DFT results

RbCd3ZnPAs2 [Pmm2] | optB88-vdW | min. optical phonon freq. at Γ (imag. as negative) -99.95 cm-1
ordered Sc$_{0.75}$Al$_{0.25}$N [Pm$\bar{3}$m, No. 221], 6 GPa | r2SCAN | min. optical phonon freq. at Γ (imag. as negative) -78.42 cm-1